According to r²SCAN, AlB2 (P6/mmm) has a resistivity from phonons at 300 K (in the basal plane) of 4.194 μΩ cm, a resistivity from phonons at 300 K (along c) of 3.501 μΩ cm, an electron-phonon coupling constant λ of 0.473 and an electrons' mean free path at 300 K of 27.41 nm.
According to r²SCAN, Ta5NbN6 (P-6) has a resistivity from phonons at 300 K (in the basal plane) of 14.47 μΩ cm, a resistivity from phonons at 300 K (along c) of 13.04 μΩ cm, an electron-phonon coupling constant λ of 0.119 and an electrons' mean free path at 300 K of 30.67 nm.
At the r²SCAN level, HfZrVN2 (R3m) (on the lattice of HfZrNbN2) shows a resistivity from phonons at 300 K (in the basal plane) of 90.34 μΩ cm, a resistivity from phonons at 300 K (along c) of 36.27 μΩ cm, an electron-phonon coupling constant λ of 0.833 and an electrons' mean free path at 300 K of 2.385 nm.
At the PBEsol level, ordered Zr0.5Hf1.5AlC (P3m1) (cell parameters taken from ZrNb3Al2C2) shows a resistivity from phonons at 300 K (in the basal plane) of 12.59 μΩ cm, a resistivity from phonons at 300 K (along c) of 39.38 μΩ cm, an electron-phonon coupling constant λ of 0.240 and an electrons' mean free path at 300 K of 10.05 nm.
According to r²SCAN, AlB2-type titanium diboride (P6/mmm) has a resistivity from phonons at 300 K (in the basal plane) of 6.274 μΩ cm, a resistivity from phonons at 300 K (along c) of 7.923 μΩ cm, an electron-phonon coupling constant λ of 0.119 and an electrons' mean free path at 300 K of 37.12 nm. In the lab, it shows a resistivity of 9 μΩ cm (C32 hexagonal) and a resistivity of 6.5 μΩ cm (single crystal, along c, 293 K).
At the PBEsol level, Pd5AlGe (P4/mmm) (cell parameters taken from Pd5SnGe) shows a resistivity from phonons at 300 K (in the basal plane) of 15.50 μΩ cm, a resistivity from phonons at 300 K (along c) of 12.02 μΩ cm, an electron-phonon coupling constant λ of 0.273 and an electrons' mean free path at 300 K of 11.61 nm.
At the r²SCAN level, TiZnGa2 (P4/mmm) shows a resistivity from phonons at 300 K (in the basal plane) of 8.079 μΩ cm, a resistivity from phonons at 300 K (along c) of 7.271 μΩ cm, an electron-phonon coupling constant λ of 0.180 and an electrons' mean free path at 300 K of 18.94 nm.
According to r²SCAN, Cu3Sb (P63/mmc) has a resistivity from phonons at 300 K (in the basal plane) of 20.41 μΩ cm, a resistivity from phonons at 300 K (along c) of 15.35 μΩ cm, an electron-phonon coupling constant λ of 0.395 and an electrons' mean free path at 300 K of 8.729 nm.
At the r²SCAN level, Mg5Li (P-62m) (cell parameters taken from Mg5Zn) shows a resistivity from phonons at 300 K (in the basal plane) of 5.803 μΩ cm, a resistivity from phonons at 300 K (along c) of 4.853 μΩ cm, an electron-phonon coupling constant λ of 0.202 and an electrons' mean free path at 300 K of 26.32 nm.
At the r²SCAN level, HfVAl6 (P4/mmm) shows a resistivity from phonons at 300 K (in the basal plane) of 17.03 μΩ cm, a resistivity from phonons at 300 K (along c) of 25.75 μΩ cm, an electron-phonon coupling constant λ of 0.120 and an electrons' mean free path at 300 K of 15.64 nm.
According to PBEsol, Mg3Au2Ag (P4/mmm) (cell parameters taken from Mg3Ir2Ag) has a resistivity from phonons at 300 K (in the basal plane) of 3.755 μΩ cm, a resistivity from phonons at 300 K (along c) of 4.011 μΩ cm, an electron-phonon coupling constant λ of 0.219 and an electrons' mean free path at 300 K of 26.40 nm.
According to r²SCAN, Mg3Y (I4/mmm) has a resistivity from phonons at 300 K (in the basal plane) of 27.75 μΩ cm, a resistivity from phonons at 300 K (along c) of 19.46 μΩ cm, an electron-phonon coupling constant λ of 0.307 and an electrons' mean free path at 300 K of 8.581 nm.